Compound & Symmetry & Case & Theory & Average nearest-neighbour interatomic distance [Å] & Slab thickness d between the centres of the outermost atoms [Å] & Separation of the closest pair of atoms [Å] \\
\hline
Zn3Ni2Pd2 (110) & R-3m & 10.5 Å film & GGA-PBEsol & 2.419 & 9.862 & 2.308 \\
In2Ag2AuPd2 (100) & C2/m & 4.6 Å film & r²SCAN & 2.724 & 3.609 & 2.649 \\